DFT results

Calculations on the reaction Hf* + 4 F* + 2 CH3OH(g) → Hf vacancy + HfF2(OCH3)2(g) + 2 HF(g) at a top Hf atom (originally bonded to 6 F; already out on the surface, 6.3 Å from its lattice site) on fluorine-terminated m-HfO<sub>2</sub>(-111) with a F surface density of 18.3 nm⁻² (rebuilt surface structure, A<sub>cell</sub> = 1.31 nm²) with rev-vdW-DF2//r2SCAN+rVV10 (remark: r2SCAN+rVV10 missed its lab check on which materials etch; the surface has many rebuilt forms, and lower ones may exist; the surface is metastable, as it has a lower form) yield an overall ΔE per removed atom of 2.77 eV.